Calculated properties

The (11-20) surface of In4P3Sb in R3m (8.5 Å film) was studied in DFT-PBEsol, where its E_surf equals 0.52 J m⁻².
Se at the N position in monoclinic AgCNO in P21/m, no. 11 (1 in every 12 substituted) was studied in HSE06+D3(BJ), where its theoretical largest energy gap near the Fermi level equals 2.557 eV, its theoretical occupied-unoccupied gap equals 1.340 eV, its total spin magnetic moment of the cell equals 1 μ_B and its maximum site-projected spin moment equals 0.200 μ_B.